Calculated properties

Formula  Symmetry  Case  Method  Remark  Result
vacant Cu site on the (100) surface of C2/m-phase CuAl with mixed Al/Cu termination  -  lowest-energy termination of the ideal cut, indices refer to the β = 125° cell  PBEsol + transition-state theory with r²SCAN vibrations  the same calculation in r2SCAN missed its lab check on pure metals' adatoms; a lower path may exist; this ideal face wouldn't be stable in equilibrium  log10[Dd (cm²/s)] across [0-10] at T = 300 °C -16.1
amorphous Al2O3 with 7.2 OH per nm²  -  reaction O-[C4H12NSi]* + MoCl5 → O-MoCl4* + [C4H12NSi]Cl at a full inhibitor layer of bis(dimethylamino)dimethylsilane (bound by SiMe2(NMe2)2 + H* → SiC4H12N* + C2H7N; 1.8 per nm²), less one molecule per cell,, 1.11 nm² cell, gas at 10 Pa  transition-state theory on r²SCAN+rVV10  not checked against measurements; an unconfirmed saddle; one patch of a glass that a learned potential made; other bonds change too; the slab has a lower form; with estimated vibrations  lg(r_net / s⁻¹) per site, competing pathways excluded, T = 250 °C 3.9; lg(r_net / s⁻¹) per site, competing pathways excluded, T = 400 °C 4.1; lg(r_net / s⁻¹) per site, competing pathways excluded, T = 550 °C 3.8
amorphous In-Ga-Zn-O (In:Ga:Zn = 5:1:3)  -  O atom (bonded to 3 In; 3.58 Å from the defect) at interstitial H (charge -1; as a hydroxyl; nearest metals Zn at 2.7 Å, In at 2.8 Å, In at 2.8 Å, In at 2.8 Å and Zn at 2.9 Å)  DFT (r2SCAN)  not checked against measurements; a learned potential made the glass; it may ionize in a larger cell; metals trap two of the electrons, and in HSE06 such forms are almost never as stable as charge +1; includes a lasting rearrangement of the glass; without the cell's charged background, about 0.2 eV higher per unit of positive charge; with the core hole its sign may differ  initial-state contribution to the O 1s binding energy shift from the average over O atoms in the defect-free film -0.19 eV; initial-state O 1s core-level shift (CLS) from the same atom's binding energy in the pristine structure 0.20 eV
[1-10] asymmetric tilt Σ3 (110)/(114) GB of Si (diamond structure)  -  -  DFT-PBEsol  not checked against measurements; may depend on the cell's size  grain boundary formation energy 0.359 J m⁻²
argon–rhenium neutral-atom pair in isolation  -  most stable electronic state found  scalar-relativistic r²SCAN  -  energy of the HOMO with the atoms 3.5 Å apart -4.77 eV
hexagonal Ti  P6_3/mmc  random distribution of Si on the Ti sublattice, 12.0 defects per 100 lattice sites, static lattice, directionally averaged  r²SCAN + Kubo-Greenwood on PBEsol geometries  not checked against measurements  residual resistivity ρ0 161 micro-ohm cm; ratio of residual resistivity ρ0 to defect content 13 μΩ cm per % of sites
a-SiO2 with F at an areal density of 4.1 × 10¹⁴ cm⁻²  -  etch step (*O)SiF3 + CH3F(g) → *OCH3 + SiF4(g) (CH3F breaking the last Si-O back bond; once the site has reacted with 1 HF), reaction site: Si, initial bonds to F: 1.56, 1.57 and 1.57 Å, to O: 1.61 Å, bond broken: 1.61 Å, cell area: 1.45 nm²  HSE06-D3(BJ)//r²SCAN+rVV10 with a CCSD(T) cluster correction  not checked against measurements; a better way to the gas may need less; one patch of a glass that a learned potential made; one site of one small amorphous model; the surface is metastable, as it has a lower form  energy required to desorb the volatile reaction product 0.37 eV
Cu(dmap)2 adsorbed on Al-terminated θ-CuAl2(001) precovered with 21.9 Cu per nm²  -  1.83 nm² cell, dmap: 1-dimethylamino-2-propoxide  rev-vdW-DF2  this method missed its lab check on clean surfaces; the surface itself rearranges; a bond is so stretched that an adsorbate may be little more than its pieces; the layer has a lower arrangement that the search missed; the layer is metastable  ΔE_ads (negative for stable adsorption) -4.19 eV
amorphous In-Zn oxide (In:Zn = 1:2)  -  O atom (bonded to 1 In and 3 Zn; 3.32 Å from the defect) at an O vacancy holding one H (charge +1; as H on metal; the missing O was bonded to 4 In; nearest metals In at 1.9 Å, In at 2.2 Å, In at 2.5 Å, Zn at 2.9 Å and In at 2.9 Å)  HSE06 on r²SCAN geometries  such values missed their lab check; a learned potential made the glass  ¹⁷O quadrupole coupling constant (C_Q) 4.03 MHz
amorphous InGaZnO4 (a-InGaZnO4)  -  O atom (bonded to 2 In and 1 Zn; 3.27 Å from the defect) at an O vacancy holding two H (charge 0; as two H on metals; the missing O was bonded to 2 In and 1 Ga; nearest metals In at 2.0 Å, Ga at 2.0 Å, In at 2.9 Å, Ga at 3.6 Å and Ga at 3.9 Å)  DFT (r2SCAN)  such values missed their lab check; a learned potential made the glass; includes a lasting rearrangement of the glass  ¹⁷O quadrupole coupling constant (C_Q) 4.99 MHz; EFG tensor asymmetry 0.46
amorphous indium-gallium oxide (3:1 In:Ga)  -  O atom (neighbours In at 2.07 Å (which has 6 O), In at 2.23 Å (6 O), In at 2.34 Å (6 O), In at 2.60 Å (6 O)), undefected host, quenched structure no. 2, broadening width 1 eV, energies corrected to reproduce the experimental peak in ZnO  r²SCAN with a full core hole  not checked against measurements; a learned potential made the glass  X-ray absorption cross-section σ at O K-edge peak 1 of 2 1.00 Mb; X-ray absorption cross-section σ at the 2nd of 2 O K-edge peaks 0.82 Mb
amorphous HfO2 with 6.7×10¹⁴ OH/cm²  -  reaction O-H* + SiH4 → O-SiH3* + H2, 1.19 nm² periodic slab model  HSE06-D3(BJ)//r²SCAN+rVV10  not checked against measurements; one patch of a glass that a learned potential made  ΔE, separated reactants → adsorbed products -0.47 eV; ΔE_rxn (separated reactants → separated products) -0.35 eV; byproduct desorption energy, E_des 0.11 eV
the gas-phase dissociation SiFClBr2⁺ → SiFClBr⁺ + Br  -  -  ωB97M-V//ωB97X-D3(BJ)  not checked against measurements  dissociation energy at 0 K 1.24 eV
Si3Ge (space group P-4m2) in which As replaces 2.08% of the Ge atoms (2.5×10²⁰ cm⁻³)  -  ordered alloy phase, periodic dopants in the neutral charge state, undoped r2SCAN lattice vectors, spin-orbit effects omitted  DFT (r2SCAN)  not checked against measurements  electron Fermi energy (EF − Ec) from the unperturbed host band structure at the same carrier concentration 0.253 eV; density of states at the Fermi energy for a rigid-band model of the pristine host with equal electron density 2.5e+21 per eV per cm³
tetrakis(dimethylamido)hafnium adsorbed on bare W(110)  -  molecularly adsorbed at 0.88 per nm²  r²SCAN+rVV10  at best metastable, as a reacted form is lower in r2SCAN+rVV10  Q_Bader(adsorbate), net -0.37 e; work function shift upon adsorption -1.82 eV
gaseous AlH2(CF3)  -  name: dihydrido(trifluoromethyl)aluminium  PBE0-D3(BJ)//ωB97X-D3(BJ)  not checked against measurements  adiabatic IE with rearrangement upon ionization 9.61 eV; EA_v 0.71 eV; EA_ad 1.13 eV; anion vertical electron detachment energy (VEDE) 1.91 eV
Ir(CH2CHCCH2)/Ir(111)  -  -  optB88-vdW//rev-vdW-DF2  the same calculation in rev-vdW-DF2 missed its lab check  formation energy referenced to solid Ir and gas-phase CH4 and H2 4.39 eV
gaseous SiCl(NMe2)3  -  name: chlorotris(dimethylamino)silane  ωB97M-V//ωB97X-D3(BJ)  not checked against measurements  first vertical ionization energy 8.33 eV; adiabatic ionization potential 7.64 eV
gallium nitride GaN  -  Mg(i)  DFT (r2SCAN)  -  Q_Bader(Mg), q = +2 1.69 e
amorphous In-Ga-Zn-O (In:Ga:Zn = 1:1:4)  -  O atom (neighbours Zn at 1.95 Å (which has 4 O), In at 2.09 Å (5 O), In at 2.15 Å (6 O), Zn at 2.31 Å (5 O)), undefected host, quenched structure no. 1, broadening width 1 eV, energies corrected to reproduce the experimental peak in ZnO  LAK with a full core hole on r²SCAN geometries  such values missed their lab check; a learned potential made the glass  photon energy at which the O K-edge absorption cross section first reaches 0.25 Mb 531.78 eV; normalized first moment of the O K-edge XAS spectrum over 528–548 eV 538.23 eV; 1st peak energy in O K-XANES (of 4 peaks) 534.1 eV; O K-edge XAS peak position (peak 2 of 4) 536.0 eV; hν at O K-edge XAS peak 3 of 4 543.9 eV; O K-edge XANES peak energy (peak 4 of 4) 547.0 eV
bare wz-ZnO(10-10)  -  reaction Zn* + 2 Hacnac(g) → Zn vacancy holding 2 H + Zn(acnac)2(g) (acnac = 4-iminopent-2-en-2-olate) at a top Zn atom (originally bonded to 3 O), in-plane supercell area: 1.34 nm2  r²SCAN+rVV10  this method missed its lab check on which materials etch  overall energy of reaction per atom etched -0.77 eV
gaseous W(CO)(NO)  -  name: carbonyl(nitrosyl)tungsten  ωB97M-V//ωB97X-D3(BJ)  not checked against measurements; spin-contaminated  EA_v 1.74 eV; EA_ad 1.79 eV; anion vertical electron detachment energy (VEDE) 1.84 eV
the reaction Ru(C6H6)(chd)* → Ru(cyclo[CCHCHCHCHCH])(chd)* + H* on Ru(0001) precovered with 1.3 chd per nm²  -  1.59 nm² cell, chd: 1,3-cyclohexadiene  harmonic transition-state theory on RPBE//rev-vdW-DF2  the search may have missed a lower arrangement of the layer; may be too fast, as any rise to the separated fragments isn't counted; the reactant is unbound in this method, so this means little  log₁₀ of the forward rate constant kf (s⁻¹) at 200 °C 10.5; log₁₀ of the forward rate constant kf (s⁻¹) at 300 °C 11.0; log₁₀ of the forward rate constant kf (s⁻¹) at 400 °C 11.4
2L BN (parallel, Ab/Bc)  -  P⊥ = 2 GPa, sites bottom → top, anions uppercase  HSE06-D3(BJ) on r²SCAN+rVV10 geometries  not checked against measurements  electrostatic potential offset between vacuum plateaus (top minus bottom) 160.9 mV
C2H4(ads) → CH2CH(ads) + H(ads) on CoSi2(110) with mixed Co/Si termination  -  -  rev-vdW-DF2  this method missed its lab check  intrinsic activation energy of the surface step, from the adsorbed reactant 1.07 eV; transition-state level on the energy profile, with the gas-phase reactant as zero -0.35 eV
the aqueous cleavage of the Ga-N bond of Ga(OH)2(H2O)-NHGa(OH)2(H2O) (a cluster model of GaN) by oxalic acid  -  3 further explicit waters, etchant at 1 mol/L, a path on which the metal first binds the new group  PBE0-D3(BJ)/SMD//B3LYP-D4  this method missed its lab check; includes the metal's uptake of water; the metal may hold too few waters; forms with a further bridge, which can be much lower, were left out  Gibbs free energy of association of the separated reactants into the reactant complex at 25 °C -19.8 kJ mol⁻¹; G_rel of the 1st intermediate (intact bond, new metal-bound group other than H2O, T = 25 °C, referenced to separated reactants) -26.6 kJ mol⁻¹; ΔG(separated reactants → transition state 2) for forming the Ga–O bond at 25 °C -15.7 kJ mol⁻¹; G(INT2) − G(separated reactants) at 25 °C (bond intact, new non-aqua ligand on the metal) -68.2 kJ mol⁻¹; relative Gibbs energy of the post-reaction complex (25 °C, separated reactants as zero) -88.9 kJ mol⁻¹
wurtzite Al0.67Sc0.33N with Ga on 8.33% of the cation sites  -  stress-free, one quasi-random Al28Sc16Ga4N48 cell  DFT (r2SCAN)  the same calculation in r2SCAN+rVV10 missed its lab check  thickness coupling coefficient kt² 18.1 %
aqueous-phase [Y(HPO4)(H2O)8]+  -  capped square antiprismatic, singlet, ligand bound by 1 phosphoryl O, protonated at phosphoryl O; ligand, in any protonation state: phosphate  ωB97M-V/SMD//B3LYP-D4 with no outer waters  -  IAO charge on Y 1.41 e; net charge on the HPO4 ligand from IAO population analysis -1.47 e; ⟨q_IAO⟩ of the H₂O ligands 0.13 e; most positive IAO partial charge among the hydrogen atoms 0.429 e
Ir on Pt's site beside a vacancy of S in free-standing monolayer 1T-PtS2  -  -  dielectric-dependent range-separated hybrid r²SCAN  such values missed their lab check  charge-state transition level (1+/0) referenced to the VBM 0.65 eV; charge-state transition level (1+/0) under the CBM 2.52 eV; position of the +1/0 defect transition level relative to E_vac -6.62 eV; charge-state transition level (0/1−) referenced to the VBM 1.76 eV; charge-state transition level (0/1−) under the CBM 1.40 eV; position of the 0/-1 defect transition level relative to E_vac -5.51 eV
β-Si3N4 (0001) facet functionalized with NH2 at 6.0/nm² and NH at 6.0/nm²  -  N atom (in AlCl2H5HfN3; bonded to 2 H and Hf) of the adsorbed product of the step Hf-N-H* + AlCl3 → Hf-N-AlCl2* + HCl (earlier: HfCl4 binds at N-H and loses Cl as HCl, then NH3 replaces the grafted group's Cl with NH2, releasing HCl (three times)), θ = 0.67 nm⁻²  HSE06 ΔSCF on r²SCAN+rVV10 geometries  its lab check passed, but had no case like this; the product may have lower forms  N 1s BE (vs. E_vac of the adsorbate-free surface, one-point calibration to experiment) 400.75 eV; binding energy offset of the nitrogen 1s photoemission peak from the substrate's own peak 0.32 eV
the gas-phase reaction InH2Et → InH + C2H6  -  -  CCSD(T)//PBE0-D3(BJ)  not checked against measurements  one-step enthalpic barrier at 298 K 220.9 kJ mol⁻¹
Si28B6P4O75 glass (a borophosphosilicate with Si, B and P in the atomic proportions 14:3:2)  -  reaction B-O + HCl → B-Cl + H-O of one molecule with one B-O bond, site-averaged over 3 representative bonds  PBE0-D3(BJ) on r²SCAN+rVV10 geometries  barely checked against measurements; the glass is a bond-switching model; probably about 0.2 eV too low, to judge by coupled cluster on molecules; at some sites the attacked bond doesn't fully break  transition-state energy relative to the gas-phase molecule and pristine glass 1.46 eV; activation energy relative to the molecule's lowest-energy state next to the bond 1.57 eV